1. monoclinic HfO2 (P21/c), Lu on Hf's site next to Sn on Hf's site, charge 0, spin 1/2, about C1 symmetry, nucleus: Lu with 7 O at 2.13 to 2.39 Å, part of the defect, 4.5 Å from the atom with the most spin: HSE06 (remark: the isotropic part lacks core polarization) isotropic ¹⁷⁵Lu hyperfine coupling a 47.2 MHz, anisotropic ¹⁷⁵Lu hyperfine constant b (A∥ = a + 2b) 13.8 MHz